First-principles data

When the etch step (*O)2SiCl2 + HCl(g) → (*O)SiCl3 + *OH (HCl breaking the Si-O back bond; once the site has reacted with 1 HCl) on low-cristobalite SiO₂(101) carrying 4.9 single silanol (≡Si–OH) sites per nm² (in-plane cell area of 1.63 nm²) is calculated with transition-state theory on r2SCAN+rVV10 (remark: this method missed its lab check on barriers), the decadic logarithm of the barrier-crossing frequency per vacant site in s⁻¹ from the gas at 1 Torr and 25 °C is -22.0, the decadic logarithm of the barrier-crossing frequency per vacant site in s⁻¹ from the gas at 1 Torr and 250 °C is -11.7, the decadic logarithm of the barrier-crossing frequency per vacant site in s⁻¹ from the gas at 1 Torr and 600 °C is -6.2, the log10 of the elementary-step rate constant in s⁻¹ from the adsorbed state at T = 25 °C is -18.8, the log10 of the elementary-step rate constant in s⁻¹ from the adsorbed state at T = 250 °C is -5.6 and the log10 of the elementary-step rate constant in s⁻¹ from the adsorbed state at T = 600 °C is 1.4.